optB86b-vdW gives a 4-layer stack of H-MoTe2 in AbA CaC AbA BcB stacking (stacking listed bottom to top, anions in uppercase) (remark: not checked against measurements) a valence-band maximum (VBM) vs. vacuum above the slab of -5.028 eV and a CBM vs. vacuum (top surface) of -4.170 eV. PBE0-D3(BJ) gives the gas-phase reaction GaH2(OiPr) → GaH2(OH) + propene (remark: not checked against measurements) a single-step barrier height in enthalpy at 298 K of 250.2 kJ mol⁻¹ and a single-step entropy of the transition state relative to the reactants at 298 K and 1 bar of 10 J/(mol K). rev-vdW-DF2 on r2SCAN+rVV10 geometries predicts that one tin atom on an unsupported 1H-phase WS<sub>2</sub> monolayer with one sulfur vacancy on the upper side (remark: the same calculation in r2SCAN+rVV10 missed its lab check) has an E<sub>ads</sub> at the most favorable site, referenced to the isolated atom, positive for binding of 2.99 eV, a transition-state energy for penetration relative to the free atom of 5.06 eV, a relative energy of the deepest site (zero: adatom on pristine sheet) of -1.95 eV and an energy difference between the penetration transition state and an adatom on the pristine sheet, positive if the transition state is higher of 6.09 eV. r2SCAN+rVV10 predicts that ZB AlN containing 8.33% boron (cation basis) (0 GPa, Al<sub>44</sub>B<sub>4</sub>N<sub>48</sub> quasirandom supercell, single configuration) (remark: not checked against measurements) has an energy referenced to the wurtzite polymorph of 44.1 meV per formula unit. transition-state theory on PBE0-D3(BJ) predicts that the gas-phase reaction TiCl4 + H2O → TiCl3(OH) + HCl (remark: not checked against measurements; the barrier from the reactants' complex may be much higher) has a log10(k′/s⁻¹), with k′ the pseudo-first-order rate constant at 100 Pa co-reactant and 200 °C of -0.8, a log10(k′/s⁻¹), with k′ the pseudo-first-order rate constant at 100 Pa co-reactant and 300 °C of -0.1 and a log10(k′/s⁻¹), with k′ the pseudo-first-order rate constant at 100 Pa co-reactant and 400 °C of 0.5. ωB97X-D3(BJ) gives gaseous MoCl4(OtBu) (name: (tert-butoxo)tetrachloromolybdenum) a Mo Hirshfeld charge of 0.71 e, a lowest Cl Hirshfeld atomic charge of -0.23 e, a maximum Hirshfeld atomic charge q<sub>max</sub>(Cl) of -0.19 e, a Hirshfeld partial charge of the tert-butoxo ligand of 0.12 e, a Hirshfeld atomic spin population of molybdenum of 0.80 and a least positive Hirshfeld spin population of any chlorine atom of 0.05. DFT-HSE06 gives V_O–2H complex near the interface of a-Al<sub>2</sub>O<sub>3</sub> on a-SiO<sub>2</sub> (1.2 Å deep in a-Al<sub>2</sub>O<sub>3</sub>, measured from interface 1) (remark: one site in one model; the passivant doesn't stay bonded at the defect; includes a wider rearrangement of the stack; an unsure charge correction; this method missed its lab check) an E<sub>t</sub> − E<sub>v</sub> (+4/+2), a-Al<sub>2</sub>O<sub>3</sub> of 2.47 eV. ωB97M-V//ωB97X-D3(BJ) gives cleavage of free CH<sub>2</sub>FCH<sub>2</sub>F⁺ into CH<sub>2</sub>FCH<sub>2</sub> and F with the charge retained on the F fragment (parent molecule: 1,2-difluoroethane) (remark: not checked against measurements) a D(0 K) of 10.97 eV. r2SCAN ΔSCF on r2SCAN+rVV10 geometries predicts that a C atom (bonded to H and 2 C, and to Hf of the surface) of intact adsorbed acetylacetone (enol) on bare monoclinic-phase HfO<sub>2</sub> (-111) substrate (coverage 0.76 × 10¹⁴ cm⁻²) (remark: not checked against measurements; at best metastable, as a reacted form is lower) has a C 1s core-level shift (CLS) referenced to the C with H and 2 C as bonded neighbors in an isolated Hacac molecule of -0.78 eV, an initial-state part of the C 1s shift (relative to C bonded to H and 2 C in gaseous Hacac) of 0.79 eV and a final-state (screening) part of the C 1s shift (relative to C bonded to H and 2 C in gaseous Hacac) of -1.57 eV. rev-vdW-DF2 predicts that an adlayer of acac on Sc/Si-terminated ScSi(010) (axes c < a < b) (1.6 nm² cell, acac: acetylacetonate) (remark: the program warned about an electronic state; may be far too high, as forms that rebuild the surface were set aside) has a work function Φ at 4.4 nm⁻² of 2.74 eV and a mean Bader charge per adsorbate at 4.4 per nm² of -0.86 e. r2SCAN-D4//ωB97X-D3(BJ) gives the gas-phase ion-pair formation e⁻ + AlMe(iBu) → Al(iBu)⁺ + CH3⁻ + e⁻ (remark: not checked against measurements) a thermodynamic threshold energy at 0 K of 9.16 eV. HSE06 on r2SCAN geometries gives an O atom (bonded to 1 In, 1 Ga and 1 Zn; 3.00 Å from the defect) at an O vacancy holding one H (charge -1; as H on metal; the missing O was bonded to 1 In, 1 Ga and 1 Zn; nearest metals Ga at 1.6 Å, In at 2.2 Å, Zn at 2.9 Å, In at 3.3 Å and In at 3.5 Å) in In-Ga-Zn oxide (amorphous, 5:1:6 metal atomic ratio) (remark: such values missed their lab check; a learned potential made the glass; it may ionize in a larger cell; metals trap two of the electrons, and in HSE06 such forms are almost never as stable as charge +1) a NQCC C_Q for ¹⁷O of 3.40 MHz.